Relaxed structures from a DFT study of interstitial H near the interface of pseudomorphic Si on Si0.75Ge0.25(001)

They can include metastable forms and reference structures, such as a clean host or a free molecule. Learned potentials proposed many of the starting structures, and made any amorphous part.

A periodic cell (Ge60HSi420, net moment 1 μB), relaxed in HSE06:
481
Lattice="12.287 12.287 0 -12.287 12.287 0 0 0 32.6992" pbc="T T T"
Si -0.617 1.875 0.691
Ge -1.848 5.529 0.714
Si 1.847 6.749 0.709
Si -6.768 8.002 0.705
Si 5.52 8.004 0.707
Ge -3.083 9.222 0.713
Ge 9.204 9.223 0.713
Ge 0.635 10.406 0.69
Si -7.978 11.675 0.714
Si 4.308 11.675 0.715
Si -4.3 12.893 0.685
Si 7.987 12.894 0.685
Si -0.619 14.162 0.693
Si -9.222 15.35 0.71
Si 3.063 15.35 0.711
Si -5.546 16.617 0.688
Si 6.739 16.618 0.689
Ge -1.849 17.815 0.714
Si 1.846 19.035 0.707
Ge 0.635 22.693 0.689
Si 2.428 4.897 2.05
Si -6.125 6.169 2.044
Si 6.163 6.169 2.044
Si 2.426 17.184 2.05
Ge 0.013 0.028 2.077
Si -1.216 3.669 2.095
Si -2.446 7.38 2.111
Si 1.242 8.559 2.1
Si -7.386 9.831 2.077
Si 4.902 9.832 2.079
Si -3.739 11.083 2.078
Si 8.548 11.083 2.078
Ge 0.012 12.315 2.078
Si -8.594 13.515 2.069
Si 3.692 13.516 2.07
Ge -4.91 14.755 2.072
Ge 7.377 14.755 2.072
Si -1.218 15.956 2.097
Si -2.446 19.666 2.111
Si 1.242 20.846 2.099
Si 0.608 4.316 3.44
Ge 4.288 5.549 3.419
Si -4.303 6.774 3.417
Si -9.219 9.221 3.447
Si 3.069 9.222 3.448
Si -5.556 10.45 3.442
Si 6.731 10.45 3.443
Si -10.404 12.903 3.448
Si 1.882 12.904 3.449
Si -6.768 14.1 3.442
Si 5.519 14.1 3.442
Si 0.607 16.603 3.441
Ge 4.287 17.835 3.418
Si -4.303 19.061 3.418
Si -3.038 3.058 3.458
Si -0.598 7.967 3.458
Ge -1.886 11.677 3.479
Ge 10.401 11.677 3.479
Si -3.039 15.346 3.459
Si -0.598 20.254 3.458
Ge 1.221 2.457 4.841
Ge -3.674 4.924 4.825
Si 0.006 6.134 4.829
Si 3.644 7.388 4.813
Si -4.925 8.596 4.76
Si 7.363 8.596 4.761
Si -1.211 9.798 4.8
Si -9.796 11.077 4.795
Si 2.491 11.077 4.796
Si -6.143 12.29 4.811
Si 6.145 12.29 4.811
Ge 1.221 14.745 4.842
Ge -7.373 15.946 4.849
Ge 4.914 15.946 4.849
Ge -3.675 17.212 4.827
Si 0.005 18.421 4.829
Si 3.643 19.674 4.812
Si -1.211 22.086 4.8
Si -2.478 13.544 4.868
Si 9.81 13.544 4.867
Si -0.645 1.842 6.235
Si 3.058 3.076 6.25
Si -1.805 5.513 6.216
Si 1.84 6.742 6.189
Ge -6.757 7.954 6.167
Ge 5.531 7.955 6.169
Ge -3.067 9.161 6.165
Ge 0.627 10.463 6.186
Si -7.986 11.724 6.163
Si 4.302 11.724 6.164
Si -4.328 12.934 6.186
Si 7.96 12.934 6.186
Si -0.647 14.129 6.236
Si 3.059 15.363 6.25
Si -5.517 16.577 6.228
Si 6.771 16.576 6.227
Si -1.806 17.8 6.217
Si 1.84 19.029 6.188
Ge -3.067 21.449 6.166
Ge 0.627 22.75 6.186
Si 1.221 8.575 7.536
Si 1.22 20.861 7.536
Si 0 0.028 7.598
Si -1.224 3.682 7.593
Si 2.452 4.921 7.579
Si -2.473 7.311 7.573
Ge -7.361 9.874 7.551
Ge 4.928 9.876 7.554
Ge -3.668 11.076 7.566
Ge 8.62 11.077 7.568
Si 0 12.314 7.598
Si -8.598 13.522 7.574
Si 3.691 13.522 7.574
Si -4.916 14.748 7.575
Si 7.373 14.747 7.575
Si -1.227 15.97 7.595
Si 2.453 17.207 7.578
Si -6.15 18.392 7.581
Si 6.138 18.391 7.579
Si -2.474 19.598 7.574
Si 0.621 4.302 8.947
Si 4.302 5.49 8.935
Si -4.308 6.704 8.918
Ge -0.624 7.985 8.949
Ge 3.034 9.226 8.946
Si -5.514 10.446 8.943
Si 6.775 10.449 8.948
Si -10.436 12.921 8.936
Si 1.852 12.919 8.934
Si -6.76 14.157 8.925
Si 5.53 14.155 8.924
Si -3.077 15.342 8.942
Si 9.214 15.34 8.94
Si 0.621 16.589 8.947
Si 4.303 17.776 8.934
Si -4.309 18.991 8.92
Ge -0.624 20.272 8.949
Ge 3.034 21.513 8.946
Si -1.813 11.679 8.969
Si 10.475 11.68 8.97
Si 1.267 2.473 10.296
Si -3.717 4.882 10.285
Si 0.029 6.128 10.322
Ge 3.694 7.331 10.345
Ge -4.902 8.577 10.311
Ge 7.385 8.578 10.313
Si -1.231 9.85 10.348
Si -9.89 11.086 10.31
Si 2.399 11.086 10.31
Ge -6.115 12.308 10.308
Ge 6.176 12.312 10.315
Si -2.465 13.505 10.301
Si 9.824 13.507 10.304
Si 1.268 14.758 10.292
Si -7.376 15.962 10.319
Si 4.915 15.96 10.316
Si -3.723 17.17 10.29
Si 0.028 18.414 10.321
Ge 3.695 19.618 10.344
Si -1.231 22.137 10.348
Ge -0.587 1.808 11.674
Si 3.073 3.079 11.689
Ge -1.87 5.555 11.662
Si 1.827 6.73 11.723
Si -6.734 7.939 11.722
Si 5.551 7.939 11.724
Si -3.064 9.241 11.706
Si 9.225 9.242 11.707
Si 0.615 10.433 11.697
Ge -8.028 11.682 11.69
Ge 4.262 11.681 11.691
Si -4.263 12.909 11.708
Si 8.03 12.916 11.716
Ge -0.587 14.091 11.668
Si 3.076 15.363 11.683
Si -5.538 16.577 11.68
Si 6.758 16.574 11.673
Ge -1.871 17.841 11.661
Si 1.828 19.015 11.72
Si 0.614 22.72 11.697
Si 1.253 8.599 13.043
Si -4.903 14.748 13.033
Si 7.395 14.759 13.044
Si 1.253 20.885 13.04
Ge -1.228 3.688 13.097
Si 2.472 4.905 13.07
Si -2.499 7.402 13.059
Ge -7.362 9.797 13.101
Ge 4.928 9.796 13.104
Si -3.678 11.066 13.07
Si 8.612 11.068 13.073
Si 0.013 12.239 13.081
Si -8.645 13.535 13.068
Si 3.646 13.535 13.066
Ge -1.229 15.969 13.089
Si 2.475 17.188 13.061
Si -6.134 18.399 13.077
Si 6.164 18.395 13.065
Si -2.5 19.687 13.057
Si 0.012 24.527 13.083
Si 0.655 4.293 14.434
Si 4.304 5.524 14.438
Si -4.306 6.76 14.436
Ge -0.624 8.015 14.419
Si -1.836 11.653 14.424
Si 10.451 11.659 14.43
Si -10.444 12.858 14.431
Si 1.847 12.857 14.427
Ge -6.761 14.128 14.436
Ge 5.532 14.126 14.434
Si -3.116 15.365 14.428
Si 0.658 16.572 14.423
Si 4.32 17.799 14.416
Si -4.307 19.043 14.436
Ge -0.623 20.298 14.416
Si 3.049 9.184 14.464
Si -5.492 10.449 14.461
Si 6.8 10.447 14.463
Si 9.178 15.386 14.45
Si 3.048 21.469 14.461
Ge 1.241 2.435 15.822
Si -3.695 4.932 15.809
Ge 0.021 6.125 15.831
Si 3.696 7.357 15.809
Si -4.904 8.599 15.803
Si 7.387 8.595 15.807
Si -1.239 9.857 15.824
Si -9.835 11.035 15.805
Si 2.457 11.037 15.802
Si -6.148 12.258 15.824
Si 6.146 12.258 15.825
Ge -2.481 13.508 15.806
Ge 9.809 13.515 15.815
Ge 1.244 14.718 15.818
Si -7.37 15.999 15.823
Si 4.923 15.996 15.818
Si -3.707 17.189 15.779
Ge 0.023 18.402 15.818
Si 3.717 19.63 15.777
Si -1.238 22.142 15.821
Si -1.874 17.756 17.145
Si -0.624 1.845 17.212
Si -1.866 5.516 17.187
Si 1.884 6.76 17.2
Si -6.752 7.988 17.152
Si 5.539 7.987 17.158
Si -3.072 9.213 17.169
Si 0.615 10.446 17.166
Si -7.999 11.658 17.164
Si 4.296 11.654 17.162
Si -4.337 12.882 17.195
Si 7.953 12.886 17.201
Si -0.623 14.117 17.202
Si -9.182 15.366 17.194
Si 3.113 15.357 17.187
Si -5.527 16.595 17.167
Si 6.76 16.6 17.169
Si 1.914 19.018 17.159
Si -3.065 21.5 17.172
Si 0.606 22.736 17.17
Si -1.24 3.692 18.547
Si 2.47 4.912 18.545
Si 6.149 6.149 18.523
Si -6.142 6.153 18.521
Si -2.458 7.375 18.526
Si 1.236 8.605 18.526
Si -7.378 9.823 18.52
Si 4.915 9.821 18.521
Si -3.695 11.047 18.533
Si 8.591 11.046 18.54
Si -12.285 12.285 18.543
Si 0.001 12.274 18.534
Si -8.592 13.509 18.526
Si 3.701 13.5 18.523
Si -4.923 14.746 18.524
Si 7.364 14.754 18.528
Si -1.237 15.957 18.537
Si 2.476 17.186 18.537
Si -2.487 19.599 18.461
Si 1.295 20.868 18.46
Si -0.493 19.923 19.622
Si -3.096 3.112 19.89
Si 0.613 4.308 19.885
Si 4.313 5.53 19.888
Si -4.308 6.781 19.879
Si -0.611 7.987 19.874
Si -9.216 9.216 19.885
Si 3.078 9.209 19.881
Si -5.541 10.444 19.881
Si 6.749 10.442 19.886
Si -1.847 11.664 19.88
Si 10.406 11.767 19.879
Si -10.441 12.913 19.882
Si 1.857 12.874 19.873
Si -6.758 14.131 19.884
Si 5.53 14.13 19.884
Si -3.08 15.347 19.882
Si 0.634 16.53 19.872
Si 4.311 17.816 19.883
Si -4.296 19.045 19.884
H -0.922 21.197 20.548
Si 1.227 2.467 21.236
Si -3.701 4.948 21.236
Si 0 6.151 21.234
Si 3.69 7.371 21.235
Si -4.923 8.612 21.236
Si 7.37 8.604 21.233
Si -1.23 9.826 21.231
Si 2.466 11.046 21.233
Si -9.831 11.068 21.229
Si -6.145 12.29 21.233
Si 6.143 12.291 21.237
Si -2.461 13.508 21.232
Si 9.805 13.575 21.246
Si 1.243 14.702 21.228
Si -7.37 15.973 21.236
Si 4.916 15.973 21.235
Si -3.689 17.196 21.228
Si 0.034 18.337 21.236
Si 3.688 19.659 21.23
Si -1.348 22.467 21.488
Si -0.618 1.861 22.589
Si 3.07 3.081 22.585
Si -1.847 5.541 22.583
Si 1.843 6.764 22.585
Si -6.763 7.993 22.587
Si 5.529 7.99 22.588
Si -3.075 9.219 22.584
Si 0.614 10.445 22.581
Si -7.99 11.681 22.585
Si 4.3 11.677 22.587
Si -4.302 12.899 22.585
Si 7.978 12.912 22.594
Si -0.614 14.125 22.578
Si 3.07 15.359 22.581
Si -5.528 16.588 22.587
Si 6.753 16.597 22.588
Si -1.848 17.816 22.576
Si 1.846 19.051 22.579
Si 0.645 22.794 22.647
Si 9.153 9.243 22.652
Si -1.231 3.702 23.939
Si 2.456 4.922 23.937
Si 6.145 6.147 23.935
Si -6.15 6.15 23.938
Si -2.461 7.379 23.937
Si 1.226 8.606 23.936
Si -7.378 9.837 23.934
Si 4.913 9.836 23.939
Si -3.688 11.06 23.938
Si -0.003 12.288 23.934
Si -8.604 13.526 23.937
Si 3.684 13.521 23.936
Si -4.913 14.745 23.935
Si 7.365 14.754 23.941
Si -1.229 15.974 23.929
Si 2.454 17.205 23.931
Si -2.453 19.662 23.934
Si 1.22 20.892 23.934
Si 0.005 0.047 23.975
Si 8.569 11.088 23.98
Si -3.074 3.078 25.288
Si 0.613 4.315 25.291
Si 4.3 5.535 25.285
Si -4.303 6.761 25.286
Si -0.618 7.994 25.288
Si -9.222 9.226 25.282
Si 3.069 9.223 25.285
Si -5.534 10.447 25.286
Si 6.731 10.462 25.317
Si -1.845 11.677 25.288
Si 10.44 11.688 25.3
Si -10.436 12.938 25.313
Si 1.839 12.908 25.284
Si -6.758 14.135 25.284
Si 5.522 14.138 25.29
Si -3.071 15.361 25.283
Si 0.611 16.594 25.282
Si 4.294 17.823 25.285
Si -4.299 19.049 25.284
Si -0.618 20.282 25.29
Si -3.692 4.918 26.639
Si -0.004 6.154 26.642
Si 3.684 7.379 26.633
Si -4.917 8.605 26.635
Si 7.371 8.607 26.638
Si -1.231 9.836 26.639
Si -9.833 11.071 26.636
Si 2.454 11.067 26.636
Si -6.148 12.291 26.635
Si -2.458 13.521 26.639
Si 1.225 14.752 26.635
Si -7.373 15.979 26.635
Si 4.908 15.98 26.637
Si -3.688 17.203 26.635
Si -0.004 18.436 26.636
Si 3.679 19.668 26.631
Si -1.232 22.127 26.642
Si 1.232 2.486 26.657
Si 6.123 12.304 26.657
Si 9.826 13.529 26.65
Si -0.614 1.858 27.997
Si 3.078 3.09 27.998
Si -1.849 5.532 27.988
Si 1.844 6.768 27.987
Si -6.762 7.989 27.98
Si 5.527 7.988 27.982
Si -3.075 9.222 27.988
Si 9.212 9.223 27.99
Si 0.614 10.451 27.986
Si -7.99 11.68 27.989
Si 4.285 11.684 28.001
Si -4.306 12.906 27.986
Si 7.977 12.91 27.994
Si -0.615 14.139 27.99
Si 3.068 15.367 27.988
Si -5.533 16.59 27.987
Si 6.75 16.59 27.988
Si -1.848 17.817 27.986
Si 1.841 19.054 27.985
Si 0.615 22.74 27.987
Si 0.003 0.009 29.337
Si 2.461 4.931 29.343
Si 6.134 6.145 29.335
Si -2.466 7.374 29.334
Si 1.232 8.611 29.337
Si -7.371 9.83 29.329
Si 4.915 9.831 29.331
Si -3.69 11.066 29.339
Si 8.597 11.067 29.341
Si 0.003 12.294 29.336
Si -8.602 13.526 29.341
Si 3.676 13.529 29.348
Si -4.922 14.746 29.339
Si 7.362 14.749 29.345
Si -1.231 15.979 29.345
Si 2.455 17.212 29.335
Si 6.131 18.433 29.334
Si -2.465 19.661 29.333
Si 1.23 20.897 29.336
Si -1.232 3.696 29.351
Si 0.622 4.311 30.692
Si 4.297 5.539 30.701
Si -4.315 6.763 30.68
Si -0.617 7.986 30.675
Si -9.206 9.214 30.686
Si 3.081 9.215 30.688
Si -5.536 10.449 30.685
Si 6.75 10.45 30.687
Si -1.841 11.685 30.683
Si 10.446 11.686 30.684
Si -10.442 12.907 30.692
Si 1.839 12.908 30.697
Si -6.763 14.135 30.7
Si 5.52 14.137 30.702
Si -3.08 15.358 30.689
Si 9.206 15.361 30.693
Si 0.619 16.596 30.689
Si 4.293 17.822 30.696
Si -4.313 19.05 30.68
Si -0.618 20.273 30.674
Si 1.231 2.465 32.042
Si -3.717 4.917 32.026
Si 0.019 6.16 32.034
Si -4.947 8.598 32.029
Si 7.34 8.598 32.029
Si -1.233 9.83 32.007
Si -9.79 11.066 32.027
Si 2.496 11.067 32.029
Si -6.145 12.287 32.046
Si 6.14 12.288 32.047
Si -2.456 13.52 32.047
Si 9.831 13.521 32.047
Si 1.227 14.753 32.045
Si -3.716 17.202 32.025
Si 0.018 18.446 32.032
Si -1.233 22.117 32.007
Si 3.684 7.378 32.058
Si -7.387 15.979 32.052
Si 4.898 15.98 32.053
Si 3.682 19.663 32.054

A periodic cell (Ge60HSi420, charge -1), relaxed in HSE06:
481
Lattice="12.287 12.287 0 -12.287 12.287 0 0 0 32.6992" pbc="T T T"
Si -0.616 1.872 0.69
Ge -1.848 5.526 0.712
Si 1.846 6.746 0.706
Si -6.769 7.999 0.704
Si 5.52 8 0.704
Ge -3.084 9.219 0.712
Ge 9.204 9.22 0.711
Ge 0.635 10.404 0.688
Si -7.979 11.672 0.712
Si 4.309 11.673 0.713
Si -4.3 12.891 0.684
Si 7.987 12.891 0.684
Si -0.617 14.159 0.69
Si -9.222 15.347 0.708
Si 3.064 15.347 0.709
Si -5.547 16.615 0.686
Si 6.74 16.615 0.686
Ge -1.848 17.813 0.711
Si 1.846 19.033 0.705
Ge 0.635 22.691 0.687
Si 2.428 4.895 2.048
Si -6.125 6.167 2.043
Si 6.163 6.167 2.042
Si 2.427 17.182 2.048
Ge 0.014 0.026 2.076
Si -1.216 3.666 2.095
Si -2.446 7.377 2.111
Si 1.243 8.557 2.098
Si -7.386 9.829 2.076
Si 4.902 9.829 2.077
Si -3.739 11.081 2.077
Si 8.549 11.081 2.077
Ge 0.013 12.313 2.076
Si -8.594 13.513 2.068
Si 3.693 13.514 2.069
Ge -4.91 14.753 2.071
Ge 7.377 14.753 2.071
Si -1.217 15.954 2.095
Si -2.445 19.664 2.11
Si 1.242 20.844 2.098
Si 0.608 4.315 3.44
Ge 4.288 5.548 3.418
Si -4.303 6.774 3.417
Si -9.219 9.221 3.447
Si 3.068 9.221 3.447
Si -5.556 10.449 3.443
Si 6.731 10.45 3.443
Si -10.404 12.903 3.448
Si 1.882 12.903 3.448
Si -6.768 14.099 3.442
Si 5.519 14.099 3.442
Si 0.607 16.603 3.44
Ge 4.287 17.835 3.419
Si -4.302 19.061 3.417
Si -3.038 3.058 3.458
Si -0.598 7.967 3.458
Ge -1.886 11.676 3.479
Ge 10.401 11.676 3.479
Si -3.038 15.345 3.458
Si -0.598 20.254 3.458
Ge 1.222 2.458 4.842
Ge -3.674 4.924 4.826
Si 0.006 6.134 4.829
Si 3.644 7.388 4.813
Si -4.925 8.596 4.761
Si 7.363 8.596 4.76
Si -1.211 9.799 4.801
Si -9.796 11.077 4.796
Si 2.491 11.077 4.796
Si -6.143 12.29 4.812
Si 6.144 12.29 4.812
Ge 1.22 14.745 4.843
Ge -7.372 15.946 4.85
Ge 4.914 15.946 4.85
Ge -3.674 17.212 4.826
Si 0.005 18.421 4.83
Si 3.644 19.675 4.814
Si -1.211 22.086 4.801
Si -2.478 13.544 4.868
Si 9.81 13.544 4.868
Si -0.646 1.843 6.237
Si -1.806 5.515 6.217
Si 1.84 6.744 6.189
Ge -6.756 7.957 6.17
Ge 5.531 7.957 6.169
Ge -3.067 9.163 6.167
Ge 0.627 10.465 6.187
Si -7.986 11.726 6.166
Si 4.301 11.726 6.165
Si -4.328 12.936 6.187
Si 7.96 12.936 6.188
Si -0.647 14.131 6.237
Si -5.516 16.579 6.229
Si 6.77 16.578 6.229
Si -1.806 17.803 6.218
Si 1.839 19.032 6.19
Ge -3.067 21.45 6.167
Ge 0.627 22.752 6.188
Si 3.059 3.078 6.251
Si 3.058 15.365 6.251
Si 1.221 8.577 7.538
Si 1.22 20.864 7.539
Si 0 0.03 7.601
Si -1.226 3.685 7.596
Si 2.453 4.923 7.58
Si -2.473 7.313 7.575
Ge -7.36 9.878 7.556
Ge 4.928 9.878 7.556
Ge -3.668 11.079 7.569
Ge 8.62 11.079 7.57
Si 0 12.318 7.6
Si -8.596 13.525 7.577
Si 3.69 13.525 7.576
Si -4.915 14.751 7.577
Si 7.371 14.75 7.577
Si -1.227 15.973 7.597
Si 2.452 17.21 7.58
Si -6.148 18.395 7.581
Si 6.137 18.394 7.581
Si -2.474 19.601 7.576
Si 0.621 4.306 8.949
Si 4.304 5.495 8.936
Si -4.308 6.708 8.921
Ge 3.035 9.229 8.95
Si -5.512 10.453 8.95
Si -10.436 12.925 8.938
Si 1.851 12.925 8.938
Si -6.759 14.161 8.929
Si 5.527 14.16 8.928
Si -3.077 15.347 8.945
Si 9.212 15.345 8.943
Si 4.302 17.781 8.937
Si -4.308 18.996 8.923
Ge -0.623 7.989 8.951
Si 6.774 10.452 8.951
Si -1.814 11.684 8.972
Si 10.474 11.684 8.974
Si 0.62 16.594 8.95
Ge -0.624 20.276 8.953
Ge 3.034 21.516 8.95
Si 1.267 2.477 10.298
Si -3.72 4.887 10.291
Si 0.029 6.132 10.324
Ge 3.696 7.335 10.349
Ge -4.902 8.582 10.315
Ge 7.385 8.582 10.317
Si -9.89 11.091 10.314
Si 2.398 11.09 10.313
Ge -6.111 12.317 10.317
Ge 6.174 12.316 10.317
Si -2.465 13.511 10.306
Si 9.823 13.511 10.307
Si 1.266 14.764 10.297
Si -7.372 15.969 10.321
Si 4.912 15.966 10.321
Si -3.721 17.176 10.294
Si 0.027 18.419 10.326
Ge 3.693 19.622 10.349
Si -1.231 9.854 10.351
Si -1.232 22.141 10.353
Ge -0.587 1.812 11.677
Si 3.076 3.088 11.687
Ge -1.87 5.56 11.665
Si 1.828 6.734 11.725
Si -6.735 7.945 11.726
Si 5.553 7.944 11.73
Si -3.063 9.247 11.709
Si 9.224 9.246 11.713
Si 0.614 10.438 11.7
Ge -8.027 11.688 11.694
Ge 4.26 11.686 11.695
Si -4.259 12.925 11.72
Si 8.026 12.922 11.719
Ge -0.589 14.1 11.675
Si 3.072 15.372 11.69
Si -5.535 16.585 11.686
Si 6.753 16.581 11.68
Ge -1.871 17.849 11.668
Si 1.826 19.022 11.727
Si 0.614 22.725 11.702
Si 1.253 8.604 13.046
Si 7.391 14.764 13.047
Si 1.249 20.89 13.049
Ge -1.228 3.693 13.1
Si 2.473 4.911 13.073
Si -2.499 7.407 13.061
Ge -7.362 9.802 13.106
Ge 4.93 9.802 13.109
Si -3.677 11.074 13.074
Si 8.608 11.075 13.075
Si 0.012 12.245 13.085
Si -8.64 13.547 13.066
Si 3.643 13.541 13.069
Si -4.892 14.768 13.051
Ge -1.23 15.979 13.099
Si 2.47 17.197 13.073
Si -6.129 18.406 13.086
Si 6.157 18.403 13.075
Si -2.499 19.695 13.067
Si 0.011 24.532 13.088
Si 0.657 4.297 14.437
Si 4.306 5.53 14.441
Si -4.307 6.765 14.439
Ge -0.624 8.02 14.423
Si -1.837 11.663 14.429
Si 10.447 11.66 14.431
Si -10.437 12.87 14.425
Si 1.845 12.865 14.432
Ge -6.757 14.138 14.439
Ge 5.526 14.135 14.438
Si 0.651 16.585 14.437
Si 4.31 17.815 14.434
Ge -0.625 20.307 14.43
Si 3.05 9.188 14.467
Si 6.801 10.449 14.471
Si -5.491 10.455 14.464
Si -3.11 15.398 14.458
Si 9.177 15.389 14.452
Si -4.304 19.053 14.45
Si 3.047 21.477 14.466
Ge 1.243 2.439 15.824
Si -3.697 4.935 15.81
Ge 0.021 6.129 15.834
Si 3.699 7.363 15.813
Si -4.905 8.602 15.806
Si 7.4 8.605 15.822
Si -1.239 9.864 15.827
Si 2.455 11.043 15.805
Si -9.828 11.052 15.797
Si -6.146 12.266 15.827
Si 6.141 12.264 15.824
Ge -2.479 13.52 15.811
Ge 9.807 13.518 15.814
Ge 1.242 14.727 15.823
Si -7.364 16.007 15.829
Si 4.917 16.004 15.825
Si -3.68 17.231 15.827
Ge 0.007 18.408 15.838
Si 3.702 19.645 15.802
Si -1.254 22.149 15.832
Si 0.612 22.749 17.144
Si -0.623 1.842 17.212
Si -1.867 5.517 17.188
Si 1.885 6.763 17.202
Si -6.751 7.998 17.159
Si 5.544 7.989 17.161
Si -3.073 9.217 17.171
Si 0.613 10.455 17.17
Si -7.991 11.659 17.166
Si 4.293 11.661 17.165
Si -4.335 12.889 17.198
Si 7.949 12.884 17.198
Si -0.626 14.135 17.208
Si -9.178 15.369 17.195
Si 3.105 15.373 17.197
Si -5.522 16.609 17.175
Si 6.759 16.603 17.172
Si -1.874 17.843 17.226
Si 1.886 19.046 17.177
Si -3.054 21.468 17.207
Si -1.24 3.687 18.544
Si 2.47 4.914 18.547
Si -6.146 6.156 18.522
Si 6.161 6.159 18.535
Si -2.459 7.375 18.526
Si 1.235 8.61 18.526
Si -7.371 9.829 18.531
Si 4.916 9.824 18.521
Si 8.591 11.043 18.525
Si -3.688 11.053 18.535
Si 0.003 12.288 18.537
Si -8.593 13.508 18.525
Si 3.698 13.51 18.525
Si -4.922 14.753 18.528
Si 7.364 14.751 18.526
Si -1.243 15.979 18.535
Si 2.463 17.205 18.546
Si 1.271 20.912 18.465
Si -0.004 24.566 18.539
Si -2.334 19.702 18.628
Si 0.613 4.304 19.883
Si 4.315 5.533 19.885
Si -4.306 6.77 19.878
Si -0.612 7.987 19.874
Si 3.076 9.215 19.88
Si -5.529 10.444 19.878
Si 6.755 10.435 19.883
Si -1.842 11.671 19.882
Si 10.419 11.687 19.878
Si -10.441 12.903 19.879
Si 1.853 12.896 19.88
Si -6.758 14.129 19.883
Si 5.53 14.129 19.886
Si -3.08 15.358 19.886
Si 9.202 15.366 19.888
Si 0.609 16.564 19.88
Si 4.308 17.822 19.889
Si -4.262 19.063 19.858
Si 3.062 21.504 19.872
Si -0.339 20.365 20.078
H 0.978 20.806 21.07
Si 1.223 2.457 21.229
Si -3.697 4.925 21.23
Si -0.003 6.147 21.231
Si 3.684 7.37 21.233
Si -4.923 8.605 21.235
Si 7.364 8.588 21.228
Si -1.23 9.827 21.23
Si -9.838 11.055 21.225
Si 2.464 11.055 21.232
Si -6.144 12.285 21.232
Si 6.146 12.283 21.231
Si -2.461 13.514 21.232
Si 9.821 13.526 21.232
Si 1.235 14.733 21.23
Si -7.375 15.971 21.234
Si 4.912 15.973 21.233
Si -3.701 17.209 21.224
Si 3.671 19.664 21.226
Si -0.001 18.367 21.257
Si -1.272 22.167 21.256
Si -0.618 1.842 22.585
Si 3.065 3.072 22.58
Si -1.848 5.532 22.579
Si 1.84 6.759 22.582
Si -6.77 7.984 22.577
Si 5.525 7.984 22.582
Si -3.075 9.215 22.582
Si 9.19 9.222 22.587
Si 0.614 10.444 22.579
Si -7.996 11.675 22.574
Si 4.303 11.673 22.584
Si -4.302 12.898 22.583
Si 7.985 12.898 22.586
Si -0.615 14.129 22.58
Si 3.07 15.363 22.587
Si -5.532 16.585 22.581
Si 6.753 16.589 22.585
Si -1.86 17.795 22.582
Si 1.829 19.049 22.572
Si 0.603 22.725 22.569
Si -1.232 3.688 23.929
Si 2.454 4.915 23.932
Si 6.141 6.141 23.932
Si -2.461 7.373 23.932
Si 1.226 8.602 23.933
Si -7.382 9.83 23.927
Si 4.916 9.828 23.933
Si -3.69 11.057 23.935
Si 8.595 11.059 23.945
Si -12.28 12.285 23.931
Si -0.003 12.287 23.931
Si -8.606 13.516 23.931
Si 3.685 13.517 23.93
Si -4.915 14.743 23.932
Si 7.37 14.743 23.932
Si -1.234 15.967 23.939
Si 2.461 17.212 23.931
Si 6.136 18.432 23.933
Si -2.457 19.658 23.924
Si 1.218 20.888 23.922
Si 0.61 4.303 25.283
Si 4.298 5.528 25.281
Si -4.304 6.755 25.282
Si -0.618 7.987 25.283
Si 3.071 9.218 25.281
Si -5.538 10.441 25.279
Si 6.752 10.446 25.291
Si -1.846 11.672 25.285
Si 10.447 11.678 25.283
Si -10.45 12.911 25.285
Si 1.841 12.904 25.282
Si -6.761 14.129 25.279
Si 5.526 14.13 25.283
Si -3.074 15.35 25.288
Si 9.213 15.357 25.283
Si 0.617 16.588 25.28
Si 4.299 17.81 25.287
Si -4.298 19.043 25.278
Si -0.616 20.274 25.281
Si 3.058 21.502 25.276
Si 1.229 2.464 26.638
Si -3.691 4.911 26.634
Si -0.004 6.145 26.635
Si 3.684 7.373 26.629
Si -4.918 8.6 26.631
Si 7.373 8.597 26.631
Si -1.231 9.83 26.635
Si -9.832 11.062 26.627
Si 2.455 11.061 26.632
Si -6.15 12.285 26.631
Si 6.136 12.288 26.638
Si -2.461 13.512 26.642
Si 9.828 13.516 26.637
Si 1.225 14.748 26.634
Si -7.375 15.971 26.63
Si 4.916 15.971 26.636
Si -3.69 17.198 26.632
Si -0.005 18.429 26.631
Si 3.682 19.66 26.625
Si -1.232 22.117 26.631
Si -0.615 1.847 27.987
Si 3.073 3.077 27.986
Si -1.848 5.525 27.984
Si 1.843 6.761 27.982
Si -6.762 7.982 27.976
Si 5.529 7.983 27.977
Si -3.076 9.216 27.984
Si 9.214 9.217 27.984
Si 0.615 10.445 27.983
Si -7.993 11.674 27.983
Si 4.294 11.675 27.988
Si -4.309 12.897 27.985
Si 7.981 12.902 27.986
Si -0.614 14.132 27.988
Si 3.071 15.36 27.984
Si -5.534 16.584 27.983
Si 6.755 16.582 27.988
Si -1.847 17.811 27.982
Si 1.841 19.047 27.978
Si 0.614 22.733 27.979
Si -1.231 3.687 29.343
Si 2.459 4.92 29.334
Si 6.134 6.139 29.331
Si -2.466 7.368 29.33
Si 1.231 8.604 29.334
Si -7.372 9.825 29.325
Si 4.916 9.825 29.326
Si -3.691 11.059 29.338
Si 8.598 11.061 29.336
Si -12.283 12.288 29.331
Si 0.003 12.288 29.334
Si -8.602 13.519 29.337
Si 3.683 13.52 29.34
Si -4.923 14.74 29.337
Si 7.366 14.74 29.341
Si -1.232 15.974 29.342
Si 2.457 17.206 29.331
Si 6.133 18.427 29.331
Si -2.464 19.655 29.328
Si 1.231 20.891 29.33
Si 0.621 4.305 30.687
Si 4.295 5.532 30.695
Si -4.314 6.758 30.678
Si -0.618 7.981 30.672
Si -9.207 9.21 30.682
Si 3.082 9.21 30.684
Si -5.538 10.444 30.683
Si 6.751 10.445 30.683
Si -1.842 11.68 30.681
Si 10.447 11.681 30.679
Si -10.443 12.902 30.688
Si 1.843 12.902 30.691
Si -6.764 14.131 30.697
Si 5.523 14.131 30.699
Si -3.08 15.353 30.687
Si 9.208 15.354 30.69
Si 0.62 16.591 30.685
Si 4.293 17.818 30.693
Si -4.313 19.045 30.677
Si -0.617 20.268 30.67
Si 1.231 2.46 32.039
Si -3.716 4.912 32.023
Si 0.019 6.155 32.031
Si -4.948 8.593 32.028
Si 7.34 8.594 32.026
Si -1.234 9.825 32.005
Si -9.79 11.062 32.024
Si 2.497 11.062 32.026
Si -6.146 12.283 32.044
Si 6.141 12.283 32.044
Si -2.456 13.516 32.045
Si 9.833 13.516 32.045
Si 1.229 14.748 32.04
Si -7.387 15.975 32.05
Si 4.899 15.975 32.05
Si -3.716 17.198 32.022
Si 0.019 18.442 32.029
Si -1.233 22.112 32.003
Si 3.683 7.373 32.053
Si 3.682 19.659 32.051
